{"formula": "rutile O2Sn", "case": "interstitial H (H_i), defect charge of +1", "xc": "HSE06 hybrid DFT", "distance from H to Sn (the nearest Sn) [Å]": 2.42, "stretching force constant between H and Sn (the nearest Sn) [eV/Å²]": 2.6, "distance from H to O (the 5th to 6th nearest O) [Å]": 2.49, "stretching force constant between H and O (the 5th to 6th nearest O) [eV/Å²]": -0.5, "distance from H to Sn (the 2nd to 3rd nearest Sn) [Å]": 2.58, "stretching force constant between H and Sn (the 2nd to 3rd nearest Sn) [eV/Å²]": 1.9}